First-principles data

Crystal  Symmetry  System  Functional  Remark  Result
TaMo3W4B4  Amm2, #38  -  DFT (PBEsol)  -  average DOS within approximately ±0.4 eV of the Fermi level 0.531 states/eV per atom
SrHfZr2N4  R3m  -  HSE06 hybrid DFT  -  average DOS within approximately ±0.4 eV of the Fermi level 0.199 states/eV per atom
Ag  Fm-3m  Ir substituting for Ag, 1 in 27  DFT (PBEsol)  doubtful  average DOS within approximately ±0.4 eV of the Fermi level 0.263 states/eV per atom
MoRu3Si2  P4/mmm  Pt substituting for Ru (13-fold site), 1 in 12  AM05  -  average DOS within approximately ±0.4 eV of the Fermi level 0.402 states/eV per atom
RuCo2AlC  P4/mmm, #123  Ge_C defect, 25% Ge doping  DFT-LDA  -  average DOS within approximately ±0.4 eV of the Fermi level 0.890 states/eV per atom; spin polarization ratio near the Fermi energy -10.77 %; total spin moment per cell 2.389 μ_B; largest local magnetic moment (spin contribution) 0.491 μ_B
Ag2GaS3  Cc  As substituting for S (site 3 of 3), 1 in 24  r2SCAN meta-GGA  -  average DOS within approximately ±0.4 eV of the Fermi level 0.520 states/eV per atom
Mg2La3In  C2/m, #12  Tl_In defect, sublattice concentration 1/4  HISS  -  average DOS within approximately ±0.4 eV of the Fermi level 0.775 states/eV per atom
Sn3Te2S2  P-1, #2  -  DFT (PBEsol)  -  average DOS within approximately ±0.4 eV of the Fermi level 0.375 states/eV per atom
B20 PtAl  -  Cu_Al defect, sublattice concentration 1/16  HSE06 hybrid DFT  -  average DOS within approximately ±0.4 eV of the Fermi level 0.269 states/eV per atom
SnSi3CGe3  Pmm2, #25  -  DFT-LDA  -  average DOS within approximately ±0.4 eV of the Fermi level 0.159 states/eV per atom
ScHf2Pt2  P4/mbm, #127  neutral V_Pt defect, 30-atom supercell  r2SCAN meta-GGA  -  average DOS within approximately ±0.4 eV of the Fermi level 0.942 states/eV per atom
Hf2ZrVSe8  P2/m, #10  Nb_Hf defect (site 1 of 2), sublattice concentration 1/4  BEEF-vdW  -  average DOS within approximately ±0.4 eV of the Fermi level 0.284 states/eV per atom; spin polarization ratio near the Fermi energy 62.82 %; total spin moment per cell 3.005 μ_B; largest local magnetic moment (spin contribution) 1.604 μ_B
InGa5N5As  Cm  -  mBEEF  -  average DOS within approximately ±0.4 eV of the Fermi level 0.044 states/eV per atom
Hf4CuGaC2  P-6m2, #187  Li_Cu defect, sublattice concentration 1/4  r2SCAN meta-GGA  -  average DOS within approximately ±0.4 eV of the Fermi level 0.467 states/eV per atom
Sc2Mn3Al  R-3m, #166  neutral Mn_Al defect, 24-atom supercell  MVS  -  average DOS within approximately ±0.4 eV of the Fermi level 1.065 states/eV per atom; spin polarization ratio near the Fermi energy -39.44 %; total spin moment per cell 29.78 μ_B; largest local magnetic moment (spin contribution) 3.029 μ_B
Ge3Si2C  P3m1, #156  Al_Si defect (site 1 of 2), sublattice concentration 1/18  r2SCAN meta-GGA  -  average DOS within approximately ±0.4 eV of the Fermi level 0.072 states/eV per atom
TiSn2S4Te2  Cm, #8  -  HSE06+D3(BJ)  -  average DOS within approximately ±0.4 eV of the Fermi level 0.160 states/eV per atom
BaCu2Si  Pmmn  -  r2SCAN+D3(BJ)+SOC  -  average DOS within approximately ±0.4 eV of the Fermi level 0.376 states/eV per atom
Ta6VRu  I4/mmm, #139  W_V defect, sublattice concentration 1/4  HISS  -  average DOS within approximately ±0.4 eV of the Fermi level 0.691 states/eV per atom
WCrCo2  P4/mmm, #123  neutral C_i defect, 32-atom supercell  DFT (PBEsol)  -  average DOS within approximately ±0.4 eV of the Fermi level 0.921 states/eV per atom
Pt3Ag2  P1, #1  -  r2SCAN+rVV10  -  average DOS within approximately ±0.4 eV of the Fermi level 0.781 states/eV per atom
BaSrPtZn  R3m, #160  Ca_Sr defect, sublattice concentration 1/7  DFT (PBEsol)  -  average DOS within approximately ±0.4 eV of the Fermi level 0.723 states/eV per atom
La5Rh2Au  Fmmm  Ag substituting for Rh, 1 in 8  DFT (PBEsol)  -  average DOS within approximately ±0.4 eV of the Fermi level 1.093 states/eV per atom
In2CuMnS4  I-42m, #121  Re_Mn defect, sublattice concentration 1/4  DFT (PBEsol)  -  average DOS within approximately ±0.4 eV of the Fermi level 0.371 states/eV per atom; spin polarization ratio near the Fermi energy -28.76 %; total spin moment per cell 13.48 μ_B; largest local magnetic moment (spin contribution) 4.016 μ_B